Calculated properties

BiAsS2I2 [#26] by PBE+D3 -> me* 0.30 mₑ
Mg2Zn2SeTe3 [Pmm2] by WC -> me* 0.13 mₑ
Tl6SiGeF14 [#65] by r²SCAN -> me* 0.49 mₑ
Al2AsSb [#31] by PBE+D4 -> me* 0.36 mₑ
Ga4AlP2As3 [#160] by GGA-PBE -> me* 0.11 mₑ
scandium trifluoride (ScF3) [#221] by WC (remark: doubtful) -> me* 1.57 mₑ
Mg2GeSiN4 [#7] by RPBE+D3 -> me* 0.31 mₑ
bismuth(III) telluride (Bi2Te3) [#166], two-dimensional structure, 3-layer-thick film by PBE+D3 -> me* 0.08 mₑ
Cd2PI [#160] by r²SCAN -> me* 0.11 mₑ
In2B3N5 [#44] by GGA-PBEsol -> me* 0.38 mₑ
Sn4S6TeSe [#160] by SCAN -> me* 0.38 mₑ
GeSn4SiN8 [Pm] by GGA-PBEsol -> me* 0.17 mₑ
Mg3Zn2O5 [#12] by GGA-PBE -> me* 0.28 mₑ
tin(IV) sulfide (SnS2) [#43] by r²SCAN -> me* 0.38 mₑ
Sc3Ga2N5 [#12] by GGA-PBEsol -> me* 0.46 mₑ
YScInN3 [#44] by GGA-PBE -> me* 0.40 mₑ
β-gallium(II) sulfide [#194], two-dimensional structure, layer number N = 1 by GLLB-SC -> me* 0.58 mₑ
Sn2SiGeO8 [#47] by r²SCAN -> me* 0.25 mₑ
Mg2Sn3Ge3O8 [#6] by WC -> me* 0.40 mₑ
TiGe2O6 [#5] by GGA-PBE -> me* 1.43 mₑ
In5AlAs6 [#25] by r²SCAN -> me* 0.03 mₑ
In4GaBP3As3 [#8] by r2SCAN+D4 (remark: doubtful) -> me* 0.07 mₑ
Hf2SnS6, two-dimensional structure by GGA-PBE -> me* 0.45 mₑ
ScInSi2O7 [C2] by GGA-PBEsol -> me* 0.53 mₑ